Computed values

Calculations on a neutral Al vacancy (site 1 of 5) in Al₉Mo₂Ni [P1] (36-atom cell) with r2SCAN yield a D(E) averaged from about 0.4 eV below to about 0.4 eV above EF of 0.463 states/eV per atom.
Calculations on a neutral Au-on-Pd antisite (next to 3 Au, 4 Pd and 5 Pt) in AuPd₄Pt₃ [C2/m] (32-atom cell) with TM yield a D(E) averaged from about 0.4 eV below to about 0.4 eV above EF of 1.448 states/eV per atom.